{"compound": "O vacancy with 2 added H atoms near the amorphous Al₂O₃/amorphous SiO₂ interface", "system": "within non-crystalline SiO₂, 0.5 Å from interface no. 1", "method": "r²SCAN", "remark": "one site in one model; a lower state of another sort isn't counted; the passivant doesn't stay bonded at the defect; includes a wider rearrangement of the stack; an unsure charge correction; not checked against measurements", "EB (bound if positive) relative to 2 separate interstitial H atoms at 4.3 Å in a-SiO₂, for EF = E_VBM(a-Al₂O₃) [eV]": 0.07}
{"compound": "SiH₃ on Ni/Si-terminated NiSi(111) + 1.9 Me-amd/nm² precoverage", "system": "1.54 nm² cell, Me-amd: N,N'-dimethylacetamidinate", "method": "RPBE//rev-vdW-DF2", "remark": "the same calculation in rev-vdW-DF2 missed its lab check on clean surfaces; the layer rearranges into a higher form than its reference, and a lower one may exist; the search may have missed a lower arrangement of the layer; the clean surface's cell may differ in width", "shift in adsorption energy vs. the clean surface (positive if weaker) [eV]": -0.33}
{"compound": "VC", "space_group": "Fm3̄m, no. 225", "system": "O interstitial, kick-out configuration with O on the C site, in equilibrium with 1 bar H₂O and 1 bar H₂, provided no compound precipitates", "method": "PBEsol on rescaled r2SCAN geometries", "remark": "not checked against measurements; run without spin, though r2SCAN would give the crystal moments", "log10 of the equilibrium concentration of dissolved O in atoms per host atom at 100 °C": -37.3, "log10 of the equilibrium concentration of dissolved O in atoms per host atom at 400 °C": -21.2, "log10 of the equilibrium concentration of dissolved O in atoms per host atom at 800 °C": -13.6}
{"compound": "Au₃Hf", "space_group": "Pmmn, no. 59", "system": "with lattice parameters ordered a < b", "method": "r²SCAN", "remark": "not checked against measurements", "AFS (sum of spin-up and spin-down) [Å⁻²]": 21.7, "⟨vF⟩ [×10⁵ m/s]": 6.57, "g(EF), electronic density of states per atom at the Fermi level [states/(eV atom)]": 0.393}